DFT results

At the DFT-PBE level, orthorhombic GaAlNAs [Pmm2, no. 25] (uniaxially strained by +0.75% along [100]) shows a volume per atom of 16.6 Å³/atom.